{"formula": "hexagonal Hf4AlC2As", "sg": "P-6m2", "case": "same cell size and shape as Hf4InC2As", "xc": "r²SCAN", "mean nearest-neighbour distance [angstrom]": 2.456, "mean distance d_avg of the 12 nearest atoms from the Al site [angstrom]": 3.215}
{"formula": "rhombohedral Ti2IrCo", "sg": "R-3m", "xc": "GGA-PBEsol", "Debye temperature Θ_D from the average sound velocity [K]": 320.6}
{"formula": "Rb2TlCl5", "sg": "I4mm", "case": "on the lattice of Cs2TlCl5", "xc": "HSE", "computed energy band gap [eV]": 3.6}
{"formula": "CuAuInAlTe4", "sg": "I-4", "case": "+1.6% biaxial strain in the (110) plane", "xc": "GGA-PBEsol", "E_strain [meV per atom]": 4.193, "mean in-plane stress σ_∥ (positive = tensile) [GPa]": 1.423}
{"formula": "Ag2F3", "sg": "R-3c", "case": "started as R-3", "xc": "r²SCAN", "formation energy from the elements [eV atom⁻¹]": -1.2}
{"formula": "HfTi2S6", "sg": "C2/m", "xc": "r²SCAN", "avg. 1NN shell distance (S site) [angstrom]": 2.433}
{"formula": "tetragonal CaYPd4Si2P2", "sg": "P4mm", "case": "+3% uniaxial deformation along [110]", "xc": "HSE12", "average DOS within approximately ±0.2 eV of the Fermi level [states/eV per atom]": 0.258}
{"formula": "monoclinic K4Ag3AuZr2S8", "sg": "C2", "case": "+1.6% uniaxial deformation along [001]", "xc": "GGA-PBEsol", "lattice parameter a [angstrom]": 11.82, "b-axis length [angstrom]": 11.87, "c lattice constant [angstrom]": 7.233, "calculated density [g/cc]": 4.047, "mean nearest-neighbour distance [angstrom]": 2.660, "shortest S nearest-neighbour distance [angstrom]": 2.417}
{"formula": "triclinic CH8N4O4Se", "sg": "P-1", "xc": "vdW-DF2", "conduction-band effective mass [mₑ]": 0.95}
{"formula": "rhombohedral SrMg2Ta2O8", "sg": "R3m", "xc": "HSE", "computed energy band gap [eV]": 5.0}
{"formula": "Ti4MnAg3", "sg": "P4/mmm", "xc": "MACE-MPA-0 (machine-learned potential)", "arithmetic mean of the Voigt and Reuss shear moduli [GPa]": 33.43, "Hill Young's modulus E_H [GPa]": 91.33, "second-order elastic constant C11 [GPa]": 168.5, "second-order elastic constant C12 [GPa]": 66.10, "second-order elastic constant C13 [GPa]": 103.5, "second-order elastic constant C33 [GPa]": 139.0}
{"formula": "tetragonal Hg2Zn5O7", "sg": "I-4m2", "xc": "r²SCAN", "atomic volume [Å³ per atom]": 13}
{"formula": "monoclinic NaH2I", "sg": "P21/m", "xc": "DFT-LDA", "atomic volume [Å³ per atom]": 21}
{"formula": "RuB2", "sg": "Pmmn", "xc": "r²SCAN", "formation energy from the elements [eV atom⁻¹]": -0.3}
{"formula": "cubic K2CuTlF6", "sg": "Fm-3m", "xc": "GGA-PBEsol", "atomic volume [Å³ per atom]": 16}
{"formula": "Hf6MoSi", "sg": "Pm-3", "xc": "MS-PBEl", "computed energy band gap [eV]": 0.0}
{"formula": "orthorhombic Cr3Fe", "sg": "Cmcm", "xc": "PET-OMat-S (machine-learned potential)", "lowest zone-center optical phonon frequency (negative if imaginary) [cm-1]": 140.6}
{"formula": "triclinic C5H4N2O3Se2", "sg": "P-1", "xc": "DD-r2SCANH", "computed energy band gap [eV]": 4.3}
{"formula": "rhombohedral ZnPbSSe", "sg": "R3m", "xc": "HSE", "computed energy band gap [eV]": 0.4}
{"formula": "rhombohedral Ti2V3Rh", "sg": "R-3m", "xc": "HSE", "atomic volume [Å³ per atom]": 15}
{"formula": "trigonal CaMgAg2Al2", "sg": "P-3m1", "xc": "SevenNet-0 (machine-learned potential)", "remark": "doubtful: it relaxed to a cell whose proportions differ from the given one's by over 8%", "formation energy from the elements [eV atom⁻¹]": -0.2}
{"formula": "rhombohedral Hf2Nb2WC5", "sg": "R3m", "case": "at a pressure of 6 GPa", "xc": "GGA-PBEsol", "atomic volume [Å³ per atom]": 11}
{"formula": "tetragonal Al2SSe2", "sg": "I41md", "case": "at a pressure of 1 GPa", "xc": "AM05", "conduction-band effective mass [mₑ]": 0.43}
{"formula": "monoclinic C7H6P2", "sg": "P21", "xc": "HSE06+D3", "computed min. direct gap [eV]": 3.245}